r²SCAN+rVV10 run on RaSrSiS₄ (P2₁/m) finished: formation energy from the elements = -1.87 eV/atom
r2SCAN meta-GGA run on ScCuSi₂ (Cmcm) finished: formation energy from the elements = -0.48 eV/atom
r2SCAN meta-GGA run on ScZr₄Co₅ (P4/mmm) finished: formation energy from the elements = -0.33 eV/atom
r2SCAN meta-GGA run on Ti₂Fe₃Sn₂ (R3m) finished: formation energy from the elements = -0.12 eV/atom